Simulation summary

| Formula | Case | Method | Remark | Result |
|---|---|---|---|---|
| clean Cu(111) | reaction AlH3(NMe3) → AlH2(NMe3)* + H* (AlH3(NMe3) = trihydrido(trimethylamine)aluminium) at a full inhibitor layer of aniline (bound by aniline → C6H6N* + ½ H2; 5.4 per nm²), cell footprint 1.48 nm², gas pressure set to 10 Pa | transition-state theory on r2SCAN+rVV10 | not checked against measurements; a lower path may exist; from a constrained structure, not a true saddle; with estimated vibrations | log10(A / s⁻¹) for the reaction from the adsorbed state at 250 °C 12.3; log10 k_fwd (k_fwd in s⁻¹, adsorbed reactant) at 250 °C -25.6 |
| amorphous HfO2 with 6.7 OH per nm² | reaction C6H4N3* + H2O → benzotriazole + OH* at a full inhibitor layer of benzotriazole (bound by benzotriazole + OH* → C6H4N3* + H2O; 4.2 per nm²), 1.19 nm² cell | ωB97M-V//r2SCAN+rVV10 | r2SCAN+rVV10 missed its lab check on layers' densities and losses; one patch of a glass that a learned potential made | transition-state energy relative to the adsorbed state 0.44 eV; ETS relative to the separated reactants -0.63 eV; reaction energy with the products still adsorbed, referenced to the separated reactants -0.74 eV; E(separated products) − E(separated reactants) 0.30 eV; desorption energy E_des of the gas-phase product 1.04 eV |